DFT results

DFT-r2SCAN predicts that tetragonal barium lanthanum oxide (BaLa₃O₃) (P4/nmm) has a formation enthalpy of -2.59 eV atom⁻¹.